Calculated properties

Al3PSb2 [P3m1], +1.6% uniaxial strain along [0001], other dimensions held / r2SCAN / mean nearest-neighbour distance: 2.533 Å / shortest Sb–X distance (X in the first shell): 2.628 Å / d_max from Sb to its first coordination shell: 2.697 Å
Se4O9 [R-3], (0001) in-plane biaxial strain of -3%, no out-of-plane cell relaxation / r²SCAN+D3(BJ) / mean nearest-neighbour distance: 1.732 Å / shortest Se–X distance (X in the first shell): 1.696 Å / d_max from Se to its first coordination shell: 1.863 Å